Computed values

chalcopyrite zinc silicon diarsenide, temperature: 300, grain: 20 by Boltzmann equation in PBEsol → mean lattice thermal conductivity at 300 K by the Boltzmann equation in PBEsol 19.17 W/(m K), lattice thermal conductivity in its worst direction at 300 K by the Boltzmann equation in PBEsol 17.44 W/(m K), ratio of the best direction's lattice thermal conductivity to the worst's at 300 K by the Boltzmann equation in PBEsol 1.15, mean width of the phonons, as a share of their frequency, at 300 K by the Boltzmann equation in PBEsol 0.50 %, share of the lattice thermal conductivity that is tunnelling between modes at 300 K by the Boltzmann equation in PBEsol 1.00 %, mean lattice thermal conductivity in grains of 20 nm at 300 K by the Boltzmann equation in PBEsol 3.52 W/(m K) [experiment: thermal conductivity 14 W/(m K) (298 K)]
Bi2Se2S [Pnma] by HSE06 → calculated least direct gap 1.56 eV
Ba7Cu5 [#12] by r2SCAN → bulk modulus 17 GPa
Ba5Sb3 [P63/mcm] by r2SCAN → volume 43.4 Å³/atom
(100)-oriented CePtZn surface [#62] by r2SCAN → work function 2.49 eV
BaCu2Al3 [Cmcm] by r2SCAN → formation energy -0.34 eV/atom
Ce5Ti2O12 [#12], temperature: 300, mass of: Ti, mass: 140.0 by Boltzmann equation in r2SCAN, with Ti's mass set to 140 (remark: without scattering by electrons or spins; metallic, and in good metals electrons carry most of the heat; the lattice part leaves out scattering by electrons, so may be too high) → mean lattice thermal conductivity at 300 K by the Boltzmann equation in r2SCAN, with one element's mass changed 3.88 W/(m K), lattice thermal conductivity in its best direction at 300 K by the Boltzmann equation in r2SCAN, with one element's mass changed 4.76 W/(m K), lattice thermal conductivity in its worst direction at 300 K by the Boltzmann equation in r2SCAN, with one element's mass changed 3.19 W/(m K), ratio of the best direction's lattice thermal conductivity to the worst's at 300 K by the Boltzmann equation in r2SCAN, with one element's mass changed 1.49, mean lattice thermal conductivity with one isotope of each element at 300 K by the Boltzmann equation in r2SCAN, with one element's mass changed 3.89 W/(m K), lattice thermal conductivity along a at 300 K by the Boltzmann equation in r2SCAN, with one element's mass changed 3.50 W/(m K)
RhSbAs [#14] by r2SCAN+rVV10 → density 8.48 g/cm³, energy above competing phases -25 meV/atom, cohesive energy 4.44 eV/atom [experiment: density 8.55 g/cm³ (arsenopyrite, 298 K)]
LiZr3In4 [#123] by PBEsol → density 7.56 g/cm³, energy above competing phases 3 meV/atom, states at Fermi level 0.56 per eV per atom
(10-11)-oriented Pt2AuPb4 surface [#166] by r2SCAN → surface energy 0.54 J/m2
InMo3Se3 [#176] by r2SCAN+rVV10, with independent particles → film's extinction coefficient k at 193 nm 2.39, film's refractive index n at 193 nm 1.21
rock-salt HfN [Fm-3m] by r2SCAN → root-mean-square Fermi velocity 11.34 10⁵ m/s, plasma frequency along a 9.34 eV, plasma frequency along b 9.34 eV, plasma frequency along c 9.34 eV
LuCu4In [#216] by r2SCAN → bulk modulus 123 GPa
Hf6NiBi2 [#189] by r2SCAN → bulk modulus 121 GPa
Hg2CdSeS2 [#36], gap: HSE06, wavelength: 2000, height: 310 by r2SCAN+rVV10 with the gap of HSE06, with independent particles → highest principal refractive index at 2000 nm 2.88
Ca2RuIrO6 [#12] by r2SCAN with the gap of HSE06, with independent particles → film's extinction coefficient k at 365 nm 0.54, film's refractive index n at 365 nm 2.16
dicobalt germanide (Co2Ge) [#62] by r2SCAN → largest atomic moment 1.20 μB, magnetisation 0.58 T, size of the spin polarisation at Fermi level 45 %, lead of parallel spins over the best other order 5 meV per magnetic atom
ordered CdTe0.25Se0.75 [#25] by r2SCAN+rVV10 → shear modulus 14 GPa, Young's modulus 39 GPa
Ga2GeSe [#122] by HSE06 → complexity factor of the electrons in HSE06 0.9, electron mass in HSE06, in the lightest direction 0.07 mₑ, electron mass in HSE06, in the heaviest direction 0.07 mₑ, least vertical distance from the electrons' band to the next, near its edge, in HSE06 0.83 eV, assured complexity factor of the electrons in HSE06 0.9, assured density-of-states mass of the electrons in HSE06 0.07 mₑ
Mg14ZnBi [#187] by r2SCAN → density 2.86 g/cm³, energy above competing phases 56 meV/atom, cohesive energy 1.74 eV/atom, states at Fermi level 0.36 per eV per atom
(113)-oriented Hf2CoAl8 surface [#123], treated as non-magnetic by r2SCAN → surface energy 1.42 J/m2
LaCo5Ge3 [#62] by r2SCAN → shear modulus 59 GPa, Young's modulus 152 GPa
trihafnium tetranitride (Hf3N4) [#62] by r2SCAN+rVV10 → formation energy -1.95 eV/atom
Y5HgTe4 [#87] by r2SCAN, intrinsic part, bands filled at 300 K → spin Hall conductivity in r2SCAN with the spin along its own flow 25 ħ/e S/cm, spin Hall conductivity in r2SCAN -239 ħ/e S/cm